## amorphous ZnO–WO3–In2O3 (72.3 mol% ZnO, 21.3 mol% WO3, 6.4 mol% In2O3)
r2SCAN+rVV10 results
remark: a learned potential made the glass
density: 6.13 g/cm³

## amorphous ZnO–SnO2–Ga2O3 (53.2 mol% ZnO, 40.4 mol% SnO2, 6.4 mol% Ga2O3)
r2SCAN+rVV10 results
remark: a learned potential made the glass
density: 6.10 g/cm³